Computed values

Compound, Symmetry, System, Method, Result
Ba2CoNpO6, Fm-3m, -, r²SCAN, largest atom-resolved magnetic moment 2.48 μB; spontaneous magnetization 0.32 T; magnetic energy difference ΔE = E_other − E_FM (lowest-energy other order) 30 meV per magnetic atom
TaMoCl7, P42/mmc, anion: Cl, r2SCAN+rVV10, reaction energy for hydrolysis to HCl -0.42 eV per H₂O
monoclinic NbSe2I2, "C2/m, no. 12", -, r2SCAN+D4, average volume per atom 30.9 A^3/atom
tetragonal barium tetrafluoroborate (Ba(BF4)2), "P422, no. 89", -, HSE, theoretical energy band gap 9.52 eV